Simulation summary

With r²SCAN+D3(BJ)-ATM, we obtain for triclinic C8Hf2Mo3Ta3 [P1, triclinic] a density of states within about 0.4 eV of the Fermi level of 0.287 states/eV per atom.
Calculations on tetragonal Ni2PdS4 [I41/amd, tetragonal] with r2SCAN meta-GGA yield a density of states within about 0.4 eV of the Fermi level of 0.540 states/eV per atom.
With DFT-LDA, we obtain for a tin substitutional on arsenic (Sn(As)) (site 1 of 3) in tetragonal As4CuZr2 [P-4m2, tetragonal] (1 in 16) a density of states within about 0.4 eV of the Fermi level of 0.260 states/eV per atom.
With HSE06 hybrid DFT, we obtain for Au substituting for Pd in LaPd [Pnma] (1 in 16) a density of states within about 0.4 eV of the Fermi level of 0.602 states/eV per atom.